Calculated properties

According to PBE, the (110) surface plane of beta-AlGaO3 (d_slab = 8.7 Å) (remark: doubtful: it includes the strain energy of another functional's geometry) has a surface energy γ of 1.62 J/m2.